First-principles data

We ran LDA on Ge4S2SeTe in Pm (-1% (001) biaxial strain) and found that its volume is 21.0 Å³ per atom.

We ran PET-OMat-S (machine-learned potential) on CsCl-type TiFe (+3.6% (001) biaxial strain) and found that its lowest optical phonon at the zone centre (negative if imaginary) is 206.5 cm⁻¹.

We ran PBE on Sr2PbMgNb2O9 in P-3m1 (under 15 GPa) and found that its lattice constant a is 5.554 Å, its lattice constant c is 6.804 Å, its density is 6.728 g/cm³, its mean distance to the nearest neighbour is 2.101 Å, its shortest distance from Mg to its first shell of neighbours is 1.975 Å and its longest distance from Mg to its first shell of neighbours is 1.975 Å.

We ran PBE on Cd2In3GaO8 in R-3m and found that its electron effective mass is 0.15 electron masses.

We ran HSE06@PBE on SnSi2 in I-4m2 and found that its theoretical band gap is 0.74 eV.

When 1T-stannic selenide in P-3m1 (under +1.8% shear between [1-100] and [0001]) is calculated with PBEsol+D3, the energy relative to the unstrained cell is 0.258 meV/atom and the shear stress is 0.188 GPa.

When TiGeSi2O8 in Immm (-1% (100) biaxial strain) is calculated with rSCAN, the hole mass (harmonic mean over directions) is 1.409 m_e and the energy relative to the unstrained cell is 2.695 meV/atom.

When face-centered cubic copper (under 9 GPa) is calculated with GFN1-xTB (tight binding), the enthalpy relative to the hcp structure is -2.500 meV/atom.

We ran PBE+D3(BJ) on TaW2HfS8 in P-6m2 and found that its density is 7.294 g/cm³, its mean distance to the nearest neighbour is 2.457 Å, its lattice constant a is 3.274 Å, its lattice constant c is 24.12 Å and its mean distance from the Hf site to its 6 nearest neighbours is 2.499 Å.

When Sr2CaTi3O9 in P4/mmm (under 4.5 GPa) is calculated with PET-MAD-S 1.6 (machine-learned potential), the volume is 11.5 Å³ per atom.

When zirconium oxide (ZrO2) in Pbcn is calculated with optB88-vdW, the electron effective mass is 1.65 electron masses.

We ran LDA on SrHg2As2 in I4/mmm and found that its theoretical band gap is 0.00 eV.